- the product complex of the gas-phase reaction Si(OCH3)3(CH2CH2CH3) + Si(NH2)4 → Si(NH2)3(NHSi(OCH3)2(CH2CH2CH3)) + CH3OH, singlet; second reactant: a molecular model of an amino group; surface modeled: silicon nitride: ωB97M-V//ωB97X-D3(BJ) (remark: not checked against measurements) enthalpy relative to the separated reactants at 298 K -3.3 kJ mol⁻¹
- an intermediate of the gas-phase ligand exchange Ru(Me-amd)2(CO)2 + Si2H6 → RuH(Me-amd)(CO)2 + CH3NC(CH3)N(CH3)SiH2SiH3, singlet, with both the old and the new bonds; Me-amd: N,N'-dimethylacetamidinate: ωB97M-V//ωB97X-D3(BJ) (remark: not checked against measurements) enthalpy relative to the separated reactants at 298 K -10.6 kJ mol⁻¹
- the reactant complex of the gas-phase ligand exchange Mo(CH2CHCH2)Cp(CO)2 + AlH3 → MoH(CH2CHCH2)(CO)2 + AlH2Cp, singlet: r²SCAN-D4//ωB97X-D3(BJ) (remark: not checked against measurements) enthalpy relative to the separated reactants at 298 K -67.3 kJ mol⁻¹
- pre-reaction complex of the gas-phase ligand exchange CuI + SiH2Cl2 → CuCl + SiH2ClI, singlet: r²SCAN-D4//ωB97X-D3(BJ) (remark: not checked against measurements) enthalpy relative to the separated reactants at 298 K -95.5 kJ mol⁻¹
- entrance-channel complex of the gas-phase NbI5 + HCOOH → Nb(HCOO)I4 + HI protolysis, singlet: r²SCAN-D4//ωB97X-D3(BJ) (remark: not checked against measurements) enthalpy relative to the separated reactants at 298 K -61.0 kJ mol⁻¹
- the reactant complex of the gas-phase oxidative addition RuCl4 + NH3 → RuH(NH2)Cl4, singlet: PW6B95-D3(BJ)//ωB97X-D3(BJ) (remark: not checked against measurements; a ground state's spin is unsure) enthalpy relative to the separated reactants at 298 K -104.0 kJ mol⁻¹
- post-reaction complex of the silylation Al(C2H5)3 + Si2H6 → Al(C2H5)2(SiH3) + SiH3CH2CH3 in the gas phase, singlet: PBE0-D3(BJ)//ωB97X-D3(BJ) (remark: not checked against measurements) enthalpy relative to the separated reactants at 298 K -44.6 kJ mol⁻¹
- reactant adduct of the vapor-phase abstraction step ZnCl2 + H → ZnCl + HCl, doublet: PBE0-D3(BJ)//ωB97X-D3(BJ) (remark: not checked against measurements) enthalpy relative to the separated reactants at 298 K -10.5 kJ mol⁻¹